{"compound": "Ra2TeF2", "space_group": "No. 139", "system": "(100)-oriented surface, 4.4 Å film", "method": "hybrid DFT (HSE06)", "theoretical E_g [eV]": 2.3}
{"compound": "Ta5Se2", "space_group": "No. 139", "system": "2D sheet, 2 layers", "method": "r2SCAN+D3(BJ)", "theoretical E_g [eV]": 0.0}
{"compound": "Sb4S3Te3", "space_group": "P2/m", "method": "DFT (LDA)", "theoretical E_g [eV]": 0.0}
{"compound": "IrPt2", "space_group": "No. 164", "system": "(10-10)-oriented surface, 12.0 Å film", "method": "DFT (PBEsol)", "theoretical E_g [eV]": 0.0}
{"compound": "ordered MgGe0.5Si0.5O3", "space_group": "No. 14", "system": "(010)-oriented surface, 10.1 Å film", "method": "hybrid DFT (HSE06)", "theoretical E_g [eV]": 4.5}
{"compound": "AuSb", "space_group": "Fm-3m", "system": "(110) surface, 6.0 Å film", "method": "hybrid DFT (HSE06)", "theoretical E_g [eV]": 0.0}
{"compound": "IrBiP", "space_group": "No. 14", "system": "(001)-oriented surface, 8.8 Å film", "method": "hybrid DFT (HSE06)", "theoretical E_g [eV]": 0.0}
{"compound": "Co2PtNi3", "space_group": "No. 166", "system": "(0001)-oriented surface, 12.4 Å film", "method": "DFT (r2SCAN)", "theoretical E_g [eV]": 0.0}
{"compound": "Sc2NiGa", "system": "(110) film, about 9 Å thick (on the ordered crystal's own axes), with Cu for the outermost Ni", "method": "HISS", "theoretical E_g [eV]": 0.0}
{"compound": "IrRh3", "space_group": "No. 221", "system": "(111)-oriented surface, 10.9 Å film", "method": "DFT (r2SCAN)", "theoretical E_g [eV]": 0.0}
{"compound": "Sc3Rh2", "space_group": "No. 164", "method": "hybrid DFT (HSE06)", "theoretical E_g [eV]": 0.0}
{"compound": "Na2LiTeF", "space_group": "No. 123", "method": "TASK", "theoretical E_g [eV]": 5.0}
{"compound": "molybdenum dichloride dioxide", "space_group": "No. 9", "method": "hybrid DFT (HSE06)", "theoretical E_g [eV]": 3.1}
{"compound": "MgRuNiGa", "space_group": "No. 216", "system": "(110)-oriented surface, 10.5 Å film", "method": "DFT (PBEsol)", "theoretical E_g [eV]": 0.0}
{"compound": "Zr4TiC5", "space_group": "I4/mmm", "system": "(110) surface, 4.6 Å film", "method": "hybrid DFT (HSE06)", "theoretical E_g [eV]": 0.0}
{"compound": "AgZnPO4", "space_group": "I-4", "system": "(100) surface, 10.2 Å film", "method": "hybrid DFT (HSE06)", "theoretical E_g [eV]": 3.8}